Formula; Symmetry; System; Method; Remark; Result
HfTiVN3; I4mm; -2.4% biaxial strain in the (001) plane; DFT (PBEsol); -; "DOS within ~0.2 eV of E_F 0.434 states/eV per atom; strain energy E_s 29.04 meV per atom; mean in-plane normal stress in the tension-positive convention -20.41 GPa"
Li8HfO6; R-3; at 9 GPa; PBE0@PBE; -; calculated smallest valence-to-conduction band gap at the same k-point 8.541 eV
lonsdaleite silicon; -; ε_biax = -0.75% in the (0001) plane; DFT (PBEsol); -; relative change in the (0001) interplanar spacing 0.281 %
CoO2Pt; R-3m; -; DFT (PBE); -; Fermi-surface average of v_F 6.880 10⁵ m/s
Co2MnO4; I4_1/amd; -; PET-OMat-S (machine-learned potential); -; atomic volume 10.1 Å3/atom
CNNbW; Pm; -; DFT-LDA; -; E_f -0.51 eV per atom
Al7As6Sb; R3m; -; PET-OMAD-S (machine-learned potential); -; atomic volume 23.7 Å3/atom
ordered In0.25Ga0.75N; P3m1; -; DFT (PBEsol); -; E_f -0.38 eV per atom
ordered Ge0.75Si0.25O2; R-3; -; DFT (PBE); -; atomic volume 8.8 Å3/atom
Al2LaO6Y; P4/mmm; at p = 7.5 GPa; DFT (PBE); -; atomic volume 10.3 Å3/atom
ordered Si2.5Ge0.5C2; R3m; -; vdW-DF-C09; doubtful: the cells may differ in a second way, such as a distortion that only some of them made, so their differences needn't come from the stated change; DOS within ~0.2 eV of E_F 0.178 states/eV per atom
Co3Cu3Ni4; P3m1; ε_biax = +1% in the (0001) plane; EAM (force field); -; "strain energy E_s 2.324 meV per atom; mean in-plane normal stress in the tension-positive convention 3.194 GPa"